DFT results

cubic K3ScF6 by rSCAN => heat of formation -3.52 eV per atom
BaCaBiBr [R-3m], -4.5% uniaxial strain along [1-100] by TPSSh => theoretical minimum direct band gap 2.368 eV
Pb2Ca2Sb2Se [I4/mmm] by hybrid DFT (HSE06) => theoretical minimum direct band gap 1.061 eV, mh* (harmonic average over directions) 0.162 m₀
LuAgMo2O8 [P-3m1], at 20 GPa by r²SCAN+SOC => mh* (harmonic average over directions) 2.620 m₀
NaCl3 [R-3m] by GW (G0W0@PBE) => theoretical band gap 5.07 eV
CH3N3O2Se [P-1], lattice fixed to that of CH3N3O2S by r²SCAN+D3(BJ) => mean NN distance 1.266 Å, mean distance between the selenium site and the 2 closest atoms 1.611 Å
MgCl2, sheet by DFT (r2SCAN) => mh* (harmonic average over directions) 0.979 m₀
HfZr4Se5Te5 [P3m1], +3% uniaxial deformation along [1-100], cell otherwise fixed by hybrid DFT (HSE06) => average DOS within approximately ±0.4 eV of the Fermi level 0.158 states/eV per atom